An isolated [2$\bar{1}$$\bar{1}$0] wire in vacuum, 1.07 nm in diameter, of tantalum disilicide (TaSi$_{2}$) [P6$_{2}$22] (modeled as a periodic Ta$_{10}$Si$_{20}$ cell of 30 atoms) was studied in r²SCAN (remark: partly reconstructed from the ideal cut; magnetic here, unlike the bulk, perhaps spuriously; functionals differ widely on its moments), where its density of states at the Fermi level equals 0.519 states/(eV atom).
A free-standing (0001) nanofilm (thickness 1.16 nm) of titanium (Ti) [P6$_{3}$/mmc] (thickness of 5 atomic planes) was studied in PBEsol on rescaled r2SCAN geometries (remark: functionals differ widely on its moments), where its density of states at the Fermi level equals 1.34 states/(eV atom).
Within PBEsol on rescaled r2SCAN geometries, a free-standing (001) nanofilm (thickness 2.98 nm) of titanium disilicide (TiSi$_{2}$) [Fddd] (a < b < c setting, 14 atomic planes, ordered H adatoms on the top face, coverage 5.1 nm⁻²) is found to have a DOS(E$_{F}$) normalised by the number of atoms in the conductor of 0.413 states/(eV atom).
Within RPBE on rescaled r2SCAN geometries, a free-standing 0.77 nm diameter [10-10] nanowire of Re [P63/mmc] (15 atoms per repeat) is found to have a density of states at the Fermi level of 1.00 states/(eV atom).